Formula  Space group  System  Method  Work function [eV]
GaMn6V5 (123) surface  Immm, orthorhombic  -  DFT (r2SCAN)  4.52
RhCuBe2  P4/mmm  (112) surface  DFT (r2SCAN)  4.53
ordered UGa0.5Al1.5 (10-17) surface  R-3m, rhombohedral  -  DFT (r2SCAN)  3.49
La4Sb3S (121) surface  P2/c, monoclinic  -  DFT (r2SCAN)  3.24
TlHf2C MAX phase (10-12) surface  -  -  DFT (r2SCAN)  3.53
TaTi3N2 (112) surface  Cmcm, orthorhombic  -  DFT (r2SCAN)  3.22
Heusler SnPd2Sc (110) surface  -  -  DFT (r2SCAN)  4.01
Ni2Co2GdB (011) surface  Cmmm, orthorhombic  -  DFT (r2SCAN)  4.11
TcTi3 (010) surface  Immm, orthorhombic  -  DFT (r2SCAN)  4.48
Co7Mn2Er3 (01-12) surface  R-3m, rhombohedral  -  DFT (r2SCAN)  3.54
Sn5Te6 (0001) surface  R-3m, rhombohedral  -  r2SCAN+rVV10  5.07
ThHf2N3  P-3m1  (10-11) surface  DFT (r2SCAN)  3.03